1. α-As2Se3, P atom occupying a Se lattice site (P_Se), 4e Wyckoff site, 2 As neighbours, mean distance 2.41 Å: DD-RSH-CAM (remark: this method missed its lab check) transition level above valence band (+1/-1) 1.05 eV, transition level below conduction band (+1/-1) 1.14 eV
2. zinc-blende SiGe, N atom occupying a Si lattice site (N_Si), ordered alloy, total magnetic moment 0 μB for q = +1 and 1 μB for q = 0: DD-r2SCAN transition level above valence band (+1/0) 0.45 eV, transition level below conduction band (+1/0) 0.65 eV
3. sinoite (Si2ON2), interstitial As atom (As_i): DFT-HSE06 (remark: a lower state may be missing; the host's gap may be too narrow; this method missed its lab check) transition level above valence band (+3/+2) 0.40 eV, transition level below conduction band (+3/+2) 6.20 eV, transition level above valence band (+2/+1) 1.66 eV, transition level below conduction band (+2/+1) 4.93 eV, transition level above valence band (+1/0) 3.34 eV, transition level below conduction band (+1/0) 3.26 eV
4. α-Al2O3, complex of the O vacancy and an interstitial H atom (V_O–H_i), lowest-energy structure taken separately for each charge: DFT-r2SCAN (remark: not checked against measurements) transition level above valence band (-1/-3) 7.02 eV, pressure coefficient of the transition level's height above the valence band (-1/-3) 35 meV/GPa, pressure coefficient of the transition level's depth below the conduction band (-1/-3) 14 meV/GPa